{"compound": "tetragonal AgAlSnSe4", "space_group": "#82", "system": "(211) surface", "method": "r2SCAN+rVV10", "surface energy [J/m2]": 0.59}